Calculated properties

* bare diamond(100), with symmetric dimers (2×1), O atom (in CH3O; bonded to C, and to C of the surface) of reacted MeOH (split into CH3O (on C) and H (on C)), coverage 0.99 per nm²: PBEsol ΔSCF on r2SCAN+rVV10 geometries (remark: other products may be lower) O 1s binding energy (referenced to the vacuum level of the adsorbate-free surface, calibrated to one measured line) 538.20 eV
* Ge (germanium) (Fd-3m), ordered substitutional alloy with Ga occupying 1/16 of the Ge sites, F-43m Ge<sub>15</sub>Ga simulation cell, zero net charge: RPBE average lattice parameter a referred to the host unit cell 5.814 Å
* In-Ga-Zn oxide (amorphous, 2:3:1 metal atomic ratio), H atom (neighbours Zn at 1.67 Å (which has 4 O), Ga at 2.04 Å (4 O), In at 2.17 Å (5 O), In at 2.32 Å (6 O); nearest O at 2.40 and 2.42 Å) at interstitial H (charge -1; as H on metal; nearest metals Zn at 1.7 Å, Ga at 2.0 Å, In at 2.2 Å, In at 2.3 Å and Zn at 2.9 Å): HSE06 on r2SCAN geometries (remark: such values missed their lab check, which had only other elements; a learned potential made the glass; usually not the lowest form at this charge) ²H quadrupolar coupling constant (C_Q) 0.040 MHz, quadrupolar asymmetry 0.18
* Ga-on-Si substitution near the SiO<sub>2</sub>/polar GaN interfaces, 1.3 Å inside the a-SiO<sub>2</sub> layer, measured from interface 2 with the N-face (000-1) of GaN, site bonded to 1 N atoms and 3 O atoms: TASK (remark: one site in one model; one charge is only metastable; the same calculation in HSE06 missed its lab check) energy of the 0/-1 transition level relative to the valence-band edge of GaN -0.14 eV